Computed values

orthorhombic Ga$_{2}$AlP$_{3}$ (space group Cmc2$_{1}$), (100) biaxial strain, ε$_{∥}$ = +2.4%, ε$_{⊥}$ = 0
functional: revPBE
harmonic mean of the directional hole effective masses: 0.306 mₑ

rhombohedral SbY$_{3}$O$_{6}$ (space group R3)
functional: SevenNet-l3i5+D3(BJ) (machine-learned potential)
atomic volume: 14.8 Å³/atom

defect chalcopyrite ZnGa$_{2}$Se$_{4}$, +2% isotropic strain within the (001) plane
functional: PBEsol
lattice parameter a: 5.615 angstrom
c: 10.65 angstrom
mass per unit volume: 5.151 g/cc
average distance from each atom to its closest neighbor: 2.432 angstrom
d$_{min}$(Se–first shell): 2.425 angstrom
maximum first-shell Se–neighbour separation r$_{max}$: 2.468 angstrom
observed: unstrained ZnGa2Se4 (defect chalcopyrite, I-4): a = 5.496, c = 10.99 Å (298 K, structure assignment uncertain), density = 5.21 g/cm³ (structure assignment uncertain)

cubic MgCr$_{4}$O$_{8}$ (space group F$\bar{4}$3m), -1% isotropic strain within the (001) plane
functional: PET-OMat-S (machine-learned potential)
E$_{strain}$: 0.946 meV per atom
avg. in-plane stress (+ = tension): -1.373 GPa